Computed values

ScAl [Pm-3m], Li-for-Sc substitution by RPBE on r2SCAN geometries (remark: not checked against measurements) → Li impurity formation energy, referenced to bulk Li and bulk Sc 0.44 eV
alpha-Al2O3 [R-3c], complex formed by a C-for-Al substitution and a missing Al atom, in its lowest form at each charge by DD-r2SCAN (remark: the spin is unsure; not checked against measurements) → (0/-1) level relative to the valence band maximum 2.47 eV, pressure dependence of the (0/-1) level above EV, d(ET − EV)/dP 2 meV/GPa, pressure coefficient of the depth of the (0/-1) charge transition level below the conduction band edge 48 meV/GPa
rearranged form of bare monoclinic HfO2(001), then modified (O replaced by S: 8.5 per nm²), recoil ejection of HfS4 from the surface, kick along the outward normal to the group HfS4 as a whole with ligands that it shared with its neighbours, which has 2 Hf-O and 7 S-Hf bonds to the surface and whose Hf lies 1.38 Å below the highest atom, 1.06 nm² cell at 0 K by r2SCAN molecular dynamics (remark: not checked against measurements) → kinetic energy left in the outward centre-of-mass motion of HfS2 once free of the surface, estimated for a recoil of 17.59 eV 0.55 eV, kinetic energy left in the outward centre-of-mass motion of HfS2 once free of the surface, estimated for a recoil of 28.92 eV 11.77 eV
a single Mn adatom at a B step (with a triangular microfacet) of Ru(0001) by transition-state theory on r2SCAN+rVV10 with PBEsol's prefactor (remark: this method missed its lab check on barriers; the program warned about an electronic state; the slab's magnetism may be an artefact) → terrace hopping rate per path at 25 °C 6.3e+09 s⁻¹, terrace hopping rate per path at 100 °C 2.1e+10 s⁻¹, terrace hopping rate per path at 250 °C 8.3e+10 s⁻¹
zincblende BAs, Au-for-B substitution by HSE06 → nearest-neighbor Au-As distance (charge state +1) 2.33 angstrom, distance of the Au atom from the lattice site, charge +1 0.15 angstrom, nearest-neighbor Au-As distance (charge state 0) 2.33 angstrom, distance of the Au atom from the lattice site, charge 0 0.11 angstrom, nearest-neighbor Au-As distance (charge state -2) 2.30 angstrom, distance of the Au atom from the lattice site, charge -2 0.08 angstrom
abstraction Al(CH3)3(g) + NH2(g) → Al(CH2)(CH3)2(g) + NH3(g) by PW6B95-D3(BJ)//ωB97X-D3(BJ) → reaction enthalpy ΔHr (298 K) -35.2 kJ mol⁻¹
amorphous In-Ga-Zn-O (In:Ga:Zn = 3:1:2), In atom (bonded to 5 O; 3.25 Å from the defect) at an O vacancy holding two H (charge +2; as one H on metal and a hydroxyl; the missing O was bonded to 1 In and 2 Zn; nearest metals Zn at 1.9 Å, Zn at 2.0 Å, In at 2.1 Å, In at 3.3 Å and Ga at 3.4 Å) by LAK on r2SCAN geometries (remark: such values missed their lab check, which had only other elements; a learned potential made the glass) → quadrupole coupling constant C_Q of ¹¹⁵In -180 MHz
Sb on Si's site with added H near the interface of nitrided SiO2 on the polar faces of 4H-SiC, 3.1 Å into the 4H-SiC from interface 1, the Si face, (0001), of 4H-SiC against nitrided SiO2 by HSE06 (remark: one site in one model; its depth differs with its charge) → spin-only total magnetic moment of the supercell, charge state 0 0.00 μ_B
gaseous SnH(OMe)2, name: hydridodimethoxotin by binary-encounter-Bethe (BEB) theory on G0W0 levels//ωB97X-D3(BJ) (remark: this method missed its lab check) → total electron ionization (EI) cross-section maximum 14.2 Å²
the reaction Ni(CH2CHCH2)(Cp)* → Ni(Cp)* + CH2CHCH2* on Ni/Si-terminated NiSi(111) precovered with 2.6 N(CH3)2 per nm², 1.16 nm² cell by rev-vdW-DF2 (remark: this method missed its lab check on clean surfaces' barriers; the barrier may be too high, as the path starts above the reactants' lowest state; the layer rearranges into a higher form than its reference, and a lower one may exist; it binds differently on the clean surface) → transition-state energy relative to that on the clean surface, both referenced to the gas phase 1.13 eV
low quartz (SiO2), complex formed by a F-for-O substitution and a Sn-for-Si substitution, net spin 0 μB at charge +1 and 1 μB at charge 0, in a metastable form at charge +1 by HISS (remark: it has rearranged away from the named sites; one vibration describes it poorly; such barriers missed their lab check, and real ones can be far lower) → classical barrier for electron capture at charge state +1 (configuration-coordinate diagram) 1.71 eV, electron capture barrier from Marcus theory (initial charge state +1) 0.55 eV, classical barrier to hole trapping by the defect in charge state 0, from configuration-coordinate curves 1.97 eV, non-radiative hole-capture barrier by Marcus theory, starting from charge state 0 0.62 eV
β-Si3N4(0001) passivated by 6.0 NH2 and 6.0 NH per nm², etch step (*N)2(*NH)Si(NH2) + HI(g) → (*N)2(*NH)SiI + NH3(g) (HI replacing NH2), 1.50 nm² cell by rev-vdW-DF2//r2SCAN+rVV10 (remark: not checked against measurements; a proton is already shared or passed in the adsorbed state) → initial-state adsorption energy E_ads (negative values indicate binding) -1.12 eV
reaction Ti(CH3)Cl3* → TiCl3* + CH3* on Al-terminated γ-TiAl(110) precovered with 3.7 CH3CH(CH2)CH3 per nm², 1.37 nm² cell by rev-vdW-DF2 (remark: this method missed its lab check on clean surfaces' barriers; the layer rearranges into a higher form than its reference, and a lower one may exist; the saddle has no imaginary mode on a rigid slab; may include a further rebuilding of the surface) → barrier height from the adsorbed reactant to the transition state 0.66 eV
the aqueous cleavage of the Ga-O bond of Ga(OH)2(H2O)-OSn(OH)3 (a cluster model of an oxide of In, Ga, Zn or Sn, such as IGZO or ITO) by H2O2 (keeping its O-O bond), 3 further explicit waters, etchant at 1 mol/L, a path on which the metal first binds the new group by PBE0-D3(BJ)/SMD//B3LYP-D4 (remark: this method missed its lab check; includes the metal's uptake of water; the metal may hold too few waters; forms with a further bridge, which can be much lower, were left out) → Gibbs energy change ΔG for forming the prereaction complex from the separated reactants at 25 °C -53.5 kJ mol⁻¹, G_rel of the Ga–O bond-forming, H-transfer transition state TS1 (25 °C, zero at separated reactants) -33.4 kJ mol⁻¹, Gibbs energy at 25 °C of the second transition state, where the gallium–oxygen bond breaks, referenced to infinitely separated reactants -9.6 kJ mol⁻¹, Gibbs free energy of the product complex relative to the separated reactants at 25 °C -36.4 kJ mol⁻¹
polar orthorhombic (Pca21) ZrO2 with Pr on 12.5% of the cation sites and compensating vacancies on 3.12% of the O sites, stress-free, one quasi-random Zr28Pr4O62 cell, single domain, axis 1 the long one and 3 along the polarization as counted from fluorite by PBEsol (remark: not checked against measurements; the polar phase is strongly distorted) → piezoelectric charge coefficient (d33) 0.3 pm/V, piezoelectric charge coefficient (d31) 1.5 pm/V, piezoelectric charge coefficient (d32) -1.9 pm/V, piezoelectric charge coefficient (d15) 4.5 pm/V, piezoelectric charge coefficient (d24) 14.3 pm/V, effective piezoelectric coefficient d33,f of a clamped film along c -0.03 pm/V
the reaction CH3OH* → CH3* + OH* on Ir(111) precovered with 1.9 hfac per nm², 1.61 nm² cell, hfac: hexafluoroacetylacetonate by optB88-vdW//rev-vdW-DF2 (remark: the same calculation in rev-vdW-DF2 missed its lab check on clean surfaces' barriers; the layer rearranges into a higher form than its reference, and a lower one may exist) → reverse activation energy relative to the separately adsorbed products 1.86 eV
self-trapped holes (a peroxide at charge +2) in amorphous In-Ga oxide (In:Ga = 1:5), on atoms within a few Å of an O site at the top of the valence band, originally bonded to Ga at 1.85 Å, Ga at 1.90 Å, In at 2.23 Å, Fermi level at the conduction band minimum, against the perfect film by DD-PBE0 (remark: a learned potential made the glass; not checked against measurements, and a related check on crystals missed; one site in one model) → energy of formation for charge state +2 5.58 eV
bare Rh(111), ordered monolayer of the phosphonic acid C4H11O3P (R-PO(OH)2 → RPO3* + H2, R = butyl), 4.6 molecules per nm², 2 per cell by optB88-vdW on rev-vdW-DF2 geometries (remark: this kind of calculation missed its lab check; such changes were mostly too negative; noisy by about 0.05 eV) → overlayer-induced change in work function ΔW -1.11 eV
GaN(0001), with three F for every four top Ga atoms, after replacing 1.0 N per nm² by 3 F each, reaction N(surface) + 3 HF(g) → 3 F(surface) + NH3(g), 1.05 nm² cell by RPBE//r2SCAN+rVV10 (remark: not checked against measurements; a rebuilt layer, which a real surface needn't reach; the polar slab has an unscreened field) → mean energy of reaction for building up this coverage from zero -1.81 eV
4H-SiC [P63mc], Be on Si's site next to O on C's site, 4H polytype, charge 0, on the C site with 4 Si at 1.88 to 1.90 Å and the Si site with 4 C at 1.88 to 1.89 Å, atom: O with 3 Si at 1.86 Å, part of the defect by HSE06 ΔSCF on r2SCAN geometries (remark: such values missed their lab check) → ΔEB(O 1s) relative to O_C (q = +2) -1.02 eV
near-interface O vacancy complexed with 2 F atoms at Al2O3/In0.5Ga0.5As(110), 0.3 Å into the amorphous Al2O3 from interface 1, the upper (110) face of In0.5Ga0.5As against Al2O3 by HISS (remark: one site in one model; shallow levels aren't counted) → stable charge state across the In0.5Ga0.5As band gap 0.00 e
the reaction MoOCl4(g) + 4/7 (CH3)2NNH2(g) → Mo(s) + 4/7 HCN(g) + 4/7 CO(g) + 2/7 N2(g) + 3/14 O2(g) + 4 HCl(g) by RPBE//rev-vdW-DF2 (remark: this method missed its lab check, putting depositions too far uphill) → ΔE_elec of reaction 3.30 eV, reaction Gibbs energy at 200 °C with all gaseous species at partial pressures of 1 bar 0.07 eV, reaction Gibbs energy at 300 °C with all gaseous species at partial pressures of 1 bar -0.50 eV, reaction Gibbs energy at 400 °C with all gaseous species at partial pressures of 1 bar -1.08 eV
MgO, complex formed by a F-for-O substitution and a Ga-for-Mg substitution, charge +1, spin 1/2, about C4v symmetry, nucleus: O with 6 Mg at 2.07 to 2.14 Å, 3.67 Å from the atom with the most spin, mean of 4 alike by HSE06 (remark: this charge is never the stable one) → ¹⁷O A_iso -4.78 MHz, ¹⁷O anisotropic hfi parameter (A∥ − a)/2 -0.51 MHz, CQ(¹⁷O) -0.32 MHz, asymmetry of the EFG tensor 0.76, net spin within the atom's Voronoi cell 0.003 electrons, atomic s spin population ρs (PAW sphere) 0.001 electrons
gas-phase reaction Zr(N(CH3)2)4 + C6H5OH → Zr(OC6H5)(N(CH3)2)3 + HN(CH3)2, second reactant: a molecular model of a phenolic hydroxyl; surface modeled: an oxidised carbon mask, or a resist by ωB97M-V//ωB97X-D3(BJ) (remark: not checked against measurements) → reaction enthalpy ΔHr (298 K) -81.4 kJ mol⁻¹, ΔGr at 1 bar and 100 °C -79.5 kJ mol⁻¹, ΔGr at 1 bar and 200 °C -78.6 kJ mol⁻¹, ΔGr at 1 bar and 300 °C -77.5 kJ mol⁻¹, ΔGr at 1 bar and 400 °C -76.4 kJ mol⁻¹
ordered Hf0.5Zr0.5O2 [Pc], complex formed by a C-for-O substitution and an Y-for-Zr substitution, polar orthorhombic phase, Hf and Zr in alternate (001) planes, charge -1, at a 4-fold site of O, C1 symmetry, local vibrational mode: the only one, an asymmetric Hf-C-Zr stretch by r2SCAN (remark: its lab check passed, but had no case like this) → Δω_harm (¹²C→¹³C at defect C) -27.6 cm-1
adjacent Nb-on-W and O-on-Se substitution pair in suspended monolayer 2H-WSe2 by rev-vdW-DF2 → thermodynamically stable charge state with the Fermi level at mid-gap -1 e
reaction 5 MoOCl4(g) + 26 SiH3Cl(g) → Mo5Si3(s) + 5 SiCl4(g) + 13 SiCl2(g) + 5 SiO(g) + 39 H2(g) by optB88-vdW//rev-vdW-DF2 (remark: this method missed its lab check, putting depositions too far uphill) → ΔE_elec of reaction 9.80 eV, reaction Gibbs energy at 200 °C with all gaseous species at partial pressures of 1 bar -9.74 eV, reaction Gibbs energy at 300 °C with all gaseous species at partial pressures of 1 bar -13.37 eV, reaction Gibbs energy at 400 °C with all gaseous species at partial pressures of 1 bar -17.03 eV
gaseous TaCl2Br3, name: tribromodichlorotantalum by binary-encounter-Bethe (BEB) theory on G0W0 levels//ωB97X-D3(BJ) (remark: not checked against measurements) → total electron ionization (EI) cross-section maximum 23.9 Å², electron energy at the ionization cross section maximum 64 eV
zinc blende ZnO doped with Ga on 8.33% of cation sites, charge-compensated by cation vacancies on 4.17% of cation sites, stress-free, one quasi-random Zn42Ga4O48 cell by r2SCAN → lattice constant a 4.549 angstrom
polar orthorhombic (Pca21) HfO2 with Mg on 6.25% of the cation sites and compensating vacancies on 3.12% of the O sites, (111) film at +2% biaxial strain, one quasi-random Hf30Mg2O62 cell, uniform polarization reversal with the polar and spacer layers swapping roles by r2SCAN+rVV10 (remark: not checked against measurements; another path to the same state is lower) → ferroelectric switching barrier 82.7 meV per formula unit
tetragonal (P4mm) PbZr0.5Ti0.5O3(001) sandwiched between short-circuited Au(001) electrodes, 16 cation planes thick, ending in (Zr,Ti)O2 below and PbO above, ordered alloy, fcc Au strained to fit the film, abrupt single-domain model, polarized away from the top interface, planes counted from the interface that the polarization points away from by r2SCAN+rVV10 (remark: not checked against measurements) → layer-resolved out-of-plane cation–anion polar shift (cation layer 1) 0.40 angstrom, layer-resolved out-of-plane cation–anion polar shift (cation layer 2) 0.26 angstrom, layer-resolved out-of-plane cation–anion polar shift (cation layer 3) 0.38 angstrom, layer-resolved out-of-plane cation–anion polar shift (cation layer 4) 0.29 angstrom, layer-resolved out-of-plane cation–anion polar shift (cation layer 5) 0.38 angstrom, layer-resolved out-of-plane cation–anion polar shift (cation layer 6) 0.29 angstrom
H3O⁺-assisted cleavage of the Nb–N bond in NbO(OH)2-NHNbO(OH)2 (a model cluster for the oxidized niobium nitride surface) by HF in water, 3 further explicit waters, etchant at 1 mol/L, its parts already together, a path on which the metal first binds the new group by ωB97M-V/SMD//B3LYP-D4 (remark: this method missed its lab check; includes the metal's uptake of water; the metal may hold too few waters; forms with a further bridge, which can be much lower, were left out) → Gibbs energy change ΔG for forming the prereaction complex from the separated reactants at 25 °C -90.7 kJ mol⁻¹, G_rel of the Nb–F bond-forming, H-transfer transition state TS1 (25 °C, zero at separated reactants) -79.3 kJ mol⁻¹, Gibbs energy at 25 °C of the second transition state, where the niobium–nitrogen bond breaks, referenced to infinitely separated reactants -106.5 kJ mol⁻¹